Calculated properties

According to r2SCAN, Ti2Fe2CoIrGa2 in P-4m2 has a C11 of 374 GPa, a C12 of 89.1 GPa, a C13 of 125 GPa, a C33 of 349 GPa, a C44 of 142 GPa and a C66 of 111 GPa. According to r²SCAN+U, Nb₉MoO₂₅ in C2 has a C11 of 277 GPa, a C12 of 119 GPa, a C13 of 62.8 GPa, a C22 of 306 GPa, a C23 of 119 GPa and a C33 of 278 GPa. According to r2SCAN, ordered SrGe₀.₅Si₀.₅ in Amm2 has a C44 of 29.3 GPa, a C55 of 28.0 GPa and a C66 of 47.3 GPa. At the r2SCAN level, Sr₂SnMoO₆ in P2₁/c shows a C44 of 64.0 GPa, a C55 of 66.2 GPa, a C66 of 80.9 GPa, a C15 of -10.4 GPa, a C25 of -3.3 GPa and a C35 of 4.1 GPa. At the r2SCAN level, NaAl(SeO₄)₂ in C2/m shows a C46 of -12.4 GPa. At the r2SCAN level, Ca2SiF8 in C2/m shows a C44 of 22.6 GPa, a C55 of 57.0 GPa, a C66 of 9.8 GPa, a C15 of -9.7 GPa, a C25 of 13.3 GPa and a C35 of -5.9 GPa. At the r²SCAN+rVV10 level, C₁₃H₁₄O₄ in P-1 shows a C24 of 1.3 GPa, a C25 of 3.2 GPa, a C26 of -2.9 GPa, a C34 of 0.1 GPa, a C35 of 1.0 GPa and a C36 of -0.3 GPa. According to r2SCAN, Au₄In₃Sn₃ in P3m1 has a C11 of 99.2 GPa, a C12 of 70.7 GPa, a C13 of 56.2 GPa, a C33 of 130 GPa, a C44 of 14.9 GPa and a C14 of 1.5 GPa. According to r2SCAN, La4PdCu3 in Pmm2 has a C44 of 15.3 GPa, a C55 of 4.1 GPa and a C66 of 12.7 GPa. According to r2SCAN, MgZr6Al in P4/mmm has a C11 of 140 GPa, a C12 of 66.3 GPa, a C13 of 68.1 GPa, a C33 of 137 GPa, a C44 of 65.5 GPa and a C66 of 64.0 GPa. According to r2SCAN, Y₂Au₂In in P4/mbm has a C11 of 127 GPa, a C12 of 73.3 GPa, a C13 of 72.2 GPa, a C33 of 115 GPa, a C44 of 46.8 GPa and a C66 of 41.4 GPa. According to r2SCAN, Y₂Mo₂Si₂C in C2/m has a C46 of 8.9 GPa. At the r2SCAN level, MgCuSi2As4 in I-4 shows a C16 of -2.0 GPa. At the r2SCAN level, NdZn₃ in Pnma shows a C11 of 88.3 GPa, a C12 of 57.4 GPa, a C13 of 51.7 GPa, a C22 of 135 GPa, a C23 of 37.5 GPa and a C33 of 118 GPa. At the r2SCAN level, BiVSe₂ in C2 shows a C46 of -3.5 GPa. According to r²SCAN+rVV10, C12H20O4 in P21 has a C46 of -2.5 GPa. At the r2SCAN level, LaYInSn in Amm2 shows a C11 of 106 GPa, a C12 of 44.3 GPa, a C13 of 28.1 GPa, a C22 of 92.1 GPa, a C23 of 35.8 GPa and a C33 of 124 GPa. According to r2SCAN, Sr₈Mg₂Ga in C2/m has a C44 of 12.2 GPa, a C55 of 7.7 GPa, a C66 of 10.8 GPa, a C15 of -4.4 GPa, a C25 of 2.0 GPa and a C35 of 0.0 GPa. At the r2SCAN level, Ni₇Sn₃ in C2/m shows a C44 of 80.9 GPa, a C55 of 44.1 GPa, a C66 of 86.1 GPa, a C15 of 3.6 GPa, a C25 of 16.1 GPa and a C35 of -19.2 GPa. According to r2SCAN, Ag₃Al₅ in Cm has a C11 of 154 GPa, a C12 of 89.9 GPa, a C13 of 79.2 GPa, a C22 of 147 GPa, a C23 of 59.6 GPa and a C33 of 154 GPa. At the r²SCAN+rVV10 level, Au₂P₂S₆ in C2/m shows a C46 of -1.4 GPa. According to r²SCAN+rVV10, C14H20N2NaO2P in Cc has a C11 of 19.0 GPa, a C12 of 7.7 GPa, a C13 of 7.9 GPa, a C22 of 14.7 GPa, a C23 of 8.1 GPa and a C33 of 14.3 GPa. According to r²SCAN+rVV10, ordered GeSe₀.₇₅S₀.₂₅ in P-1 has a C44 of 17.7 GPa, a C55 of 17.8 GPa, a C66 of 15.6 GPa, a C14 of 0.2 GPa, a C15 of 0.2 GPa and a C16 of 18.0 GPa. At the r2SCAN level, Hf₂Pt₂InBi in I-42d shows a C11 of 209 GPa, a C12 of 105 GPa, a C13 of 103 GPa, a C33 of 206 GPa, a C44 of 67.2 GPa and a C66 of 66.9 GPa. At the r²SCAN+rVV10 level, Y6CuTe5 in C2/m shows a C44 of 47.7 GPa, a C55 of 48.2 GPa, a C66 of 36.7 GPa, a C15 of -14.4 GPa, a C25 of 15.2 GPa and a C35 of 0.3 GPa. At the r2SCAN level, Zr₄Ru₃Pd in Pmmm shows a C44 of 16.0 GPa, a C55 of 57.2 GPa and a C66 of 56.3 GPa. At the r2SCAN level, tetragonal lanthanum oxyfluoride shows a C11 of 187 GPa, a C12 of 95.8 GPa, a C13 of 68.6 GPa, a C33 of 193 GPa, a C44 of 40.6 GPa and a C66 of 76.0 GPa. According to r2SCAN, Ti4NbNi4P4 in I4/m has a C11 of 345 GPa, a C12 of 120 GPa, a C13 of 141 GPa, a C33 of 320 GPa, a C44 of 121 GPa and a C66 of 108 GPa. According to r²SCAN+U, SrV4O10 in Cm has a C44 of 51.9 GPa, a C55 of 35.4 GPa, a C66 of 56.4 GPa, a C15 of 0.5 GPa, a C25 of -3.4 GPa and a C35 of 6.9 GPa. At the r2SCAN level, SrRh₂B₂ in I4/mmm shows a C11 of 267 GPa, a C12 of 107 GPa, a C13 of 31.7 GPa, a C33 of 125 GPa, a C44 of 35.5 GPa and a C66 of 143 GPa. According to r²SCAN+rVV10, AgSn2SbSe4 in P2/m has a C11 of 96.4 GPa, a C12 of 44.1 GPa, a C13 of 49.4 GPa, a C22 of 91.6 GPa, a C23 of 53.7 GPa and a C33 of 79.5 GPa. At the r2SCAN level, Sc₂SbSe in Pmma shows a C44 of 38.2 GPa, a C55 of 66.1 GPa and a C66 of 65.4 GPa.